Within r2SCAN, Ta$_8$Tc (I4/mmm) is found to have a wavelength (dip in reflectance) of 610 nm and a reflectance (dip in reflectance) of 48 %.